| formula | symmetry | theory | result |
|---|---|---|---|
| AgSbSe<sub>2</sub> | P3m1 | AM05 | atomic volume 29.7 A^3/atom |
| Mo6GaBi | Pm-3 | GGA-PBE | DOS near E<sub>F</sub> (about ±0.2 eV) 0.537 states/eV per atom |